Computed values

Within SevenNet-l3i5 (machine-learned potential), Ga₃Al₂Bi₃Sb₂ (space group C2, no. 5) (biaxially strained by +1.6% in the (001) plane) is found to have a strain energy of 2.685 meV/atom and a mean in-plane stress σ_∥ (positive = tensile) of 0.833 GPa.